Simulation summary

With DFT (LDA), we obtain for monoclinic AlGaO3 (space group No. 8) (remark: doubtful: it includes the strain energy of another functional's geometry) a formation energy of -2.73 eV atom⁻¹. Calculations on hexagonal MoRuN2 (space group No. 194) with PET-OMat-S (machine-learned potential) yield a formation energy of -0.01 eV atom⁻¹. With vdW-DF-cx, we obtain for trigonal BiVC2 (space group No. 156) (remark: doubtful: it includes the strain energy of another functional's geometry) a formation energy of 0.82 eV atom⁻¹. With DFT-PBE, we obtain for In3NPAs (space group Cm) a formation energy of -0.03 eV atom⁻¹. Calculations on trigonal ZrSiC2 (space group No. 156) with PET-OMAD-S (machine-learned potential) yield a formation energy of -0.04 eV atom⁻¹. Calculations on triclinic Al10Sb5PAs4 (space group No. 1) with DFT-PBEsol yield a formation energy of -0.26 eV atom⁻¹. With DFT-PBEsol, we obtain for Zr2Pt2GeSi (space group R3m) (remark: doubtful: it includes the strain energy of another functional's geometry) a formation energy of -1.03 eV atom⁻¹. Calculations on tetragonal BaZn2Ga2 (space group No. 129) with PET-OMat-S (machine-learned potential) yield a formation energy of -0.34 eV atom⁻¹. Calculations on monoclinic ordered Ga2S1.5Te1.5 (space group No. 8) with SevenNet-0 (machine-learned potential) (remark: doubtful: it includes the strain energy of another functional's geometry) yield a formation energy of -0.22 eV atom⁻¹. With SevenNet-0 (machine-learned potential), we obtain for wurtzite HgTe a formation energy of -0.19 eV atom⁻¹. In the lab, HgTe (cubic, F-43m) shows a formation enthalpy of -32.2 kJ/mol (298 K). With PBE+D3(BJ), we obtain for MoSeTe (space group Pm) a formation energy of -0.39 eV atom⁻¹. With DFT-r2SCAN, we obtain for tetragonal Sr2TiHfO6 (space group No. 87) (remark: doubtful: it includes the strain energy of another functional's geometry) a formation energy of -3.60 eV atom⁻¹.